First-principles data

compound & theory & remark & segregation energy from the same defect in bulk TaN (negative if bound) [eV] \\
\hline
diffusion of the interstitial H along the Σ7 (21-30) twin boundary in WC-type TaN & RPBE & not checked against measurements & -1.29 \\